Computed values

r2SCAN+rVV10 run on tetragonal GaInAg₂Se₄(102) surface (I4̄) finished: surface energy per unit area = 0.5 J/m2